First-principles data

Formula & Symmetry & System & Theory & Remark & Result & experimental value \\
\hline
orthorhombic nickel monoboride & Pnma, #62 & - & r2SCAN & - & incompressibility 275 GPa & - \\
rhombohedral Cs3Sc8Zr4O8N8 & R-3m, #166 & - & r²SCAN+rVV10 & - & formation enthalpy -2.66 eV atom⁻¹ & - \\
hexagonal Al2GeC & P63/mmc, #194 & neutral Ge monovacancy (V_Ge) & r²SCAN with the RPA's correction & - & V_Ge formation energy (RPA-corrected) 1.16 eV & - \\
trigonal Mg3Mo2Se7 & P312, #149 & - & HSE06+D3 & - & magnetic moment 0.00 μB/atom & - \\
tetragonal Sr2MgTeO6 & I4/m, #87 & - & HSE06 & - & calculated electronic band gap 4.58 eV & - \\
monoclinic rubidium orthoborate & P21/c, #14 & - & r2SCAN & - & formation enthalpy -2.04 eV atom⁻¹ & - \\
MgZnS2 & I-42d & - & HSE06 & - & calculated smallest valence-to-conduction band separation at the same k-point 3.98 eV & - \\
chalcopyrite lithium gallium ditelluride & - & Zn atom occupying a Ga lattice site (Zn_Ga) & r²SCAN, against HSE06's band edges & - & donor level below the CBM 2.37 eV; acceptor ionization energy ΔE_A from the valence band edge 0.25 eV; distance of the deepest charge transition level from the closer band edge 0.25 eV & - \\
rhombohedral InTiTe2 & R-3m, #166 & - & r²SCAN+rVV10 & - & shear modulus of elasticity 26 GPa; modulus of elasticity in tension 66 GPa & - \\
Cd(OH)Cl & P63mc & (10-10) surface, against: Si & r²SCAN+rVV10 & - & semi-local DFT ionization potential (IP) 7.74 eV; electron affinity at the semilocal level 4.65 eV & - \\
rhombohedral Li2Pb2TeSe2 & R-3m, #166 & - & HSE06 with spin-orbit coupling & - & calculated electronic band gap 1.02 eV & - \\
YV31C32 & Pm-3m & - & r2SCAN & - & incompressibility 302 GPa & - \\
hexagonal Hf4Tl2GaN2 & P-6m2, #187 & - & r2SCAN & - & mean atomic volume 17.5 A^3/atom & - \\
BiSb2AsO6 & P-1 & - & r2SCAN & - & incompressibility 26 GPa & - \\
orthorhombic Cu3Be2B3Te8 & P2221, #17 & - & HSE06 & - & calculated smallest valence-to-conduction band separation at the same k-point 1.87 eV & - \\
TmMg2SbN4 & P2/c & Zn on Tm's site & r²SCAN+rVV10, against HSE06's band edges & with a trapped carrier that spread in a larger cell; 4f levels left out & zinc acceptor ionization energy 0.22 eV; distance of the deepest charge transition level from the closer band edge 0.22 eV & - \\
hexagonal SnH6C2P2O6 & P63, #173 & - & optB86b-vdW & - & formation enthalpy -1.18 eV atom⁻¹ & - \\
tetragonal Hf3Zr4TaC4N4 & I4/mmm, #139 & (110) surface & r2SCAN & - & surface energy per unit area 1.69 J/m² & - \\
tetragonal Cs3Ca2Cl7 & I4/mmm, #139 & - & HSE06 & - & calculated smallest valence-to-conduction band separation at the same k-point 6.77 eV & - \\
BiVO4 & P3221 & - & r2SCAN & - & magnetic moment 0.00 μB/atom & - \\
triclinic Ba15GdMgSc15O40 & P1, #1 & - & HSE06 & - & calculated electronic band gap 4.15 eV & - \\
trigonal Ni2CuGa & P-3m1, #164 & - & r2SCAN & - & formation enthalpy -0.23 eV atom⁻¹ & - \\
hexagonal Bi2Ge2Te5 & - & - & HSE06 & - & calculated electronic band gap 0.98 eV & - \\
Sr2GaTaO6 & I4/m & - & r2SCAN & - & D_calc 7.07 g/cc; decomposition energy ΔE_d (compound minus competing phases) -35 meV atom⁻¹; atomisation energy per atom 6.19 eV atom⁻¹ & - \\
orthorhombic Mg3W2O10 & Pbcn, #60 & - & r2SCAN & the magnetic order is undecided & magnetic moment 0.13 μB/atom & - \\
α-nickel diarsenide & - & - & HSE06 & - & calculated electronic band gap 0.00 eV & NiAs2 (β, rammelsbergite, marcasite type, Pnnm): band gap 0.05 eV (ceramic, thermal gap, approximate, from data at 400-500 K, resistivity vs temperature) \\
trigonal BiZr9Te17 & P3m1, #156 & - & r2SCAN & - & D_calc 6.13 g/cc; decomposition energy ΔE_d (compound minus competing phases) 28 meV atom⁻¹; atomisation energy per atom 4.41 eV atom⁻¹; DOS(E_F) 0.21 per eV per atom & - \\
La3B3N & R3m & - & r2SCAN & - & mean atomic volume 19.7 A^3/atom & - \\
orthorhombic Ba2BiInS5 & Cmc21, #36 & - & r²SCAN+rVV10 & - & incompressibility 46 GPa & - \\
hexagonal LaFe2Al3 & P6/mmm, #191 & - & r2SCAN & - & mean atomic volume 17.9 A^3/atom & - \\
tetragonal BaCaPd4Si4 & P4/nmm, #129 & - & r2SCAN & - & shear modulus of elasticity 32 GPa; modulus of elasticity in tension 83 GPa & - \\
triclinic HgVO3 & P-1, #2 & (10-1) surface & r²SCAN+rVV10 & - & surface energy per unit area 0.57 J/m² & - \\